{"compound": "freestanding (101)-oriented ZrO2 thin film 8 cation layers thick, cut from the ferroelectric orthorhombic Pca2_1 phase", "system": "polar axis ∥ c, 1×2 cell (74 Å²), F⁻ added on the (+) face and O→F substitution on the (−) face, 3 each per cell", "method": "r²SCAN+rVV10", "remark": "not checked against measurements", "out-of-plane distance between metal-ion layers 7 and 8, numbered from the positively poled face [Å]": 1.686}